Computed values

compound & case & theory & TS distance between the Al and Si atoms that become bonded [Å] & TS distance between the C and H atoms that become bonded [Å] & d(Al–C) at the TS (bond cleaved) [Å] & d(Si–H) at the TS (bond cleaved) [Å] & lower limit of the transition-state imaginary frequency [cm^-1] \\
\hline
H-covered (0001) surface of 4H-SiC & reaction Al(CH3)3(g) + H* → Al(CH3)2* + CH4(g) (exchange with a surface group; the two bonds swap partners) at a surface Si atom, lateral cell area of 0.98 nm² & r2SCAN+rVV10 & 2.96 & 1.57 & 2.10 & 1.98 & 1234 \\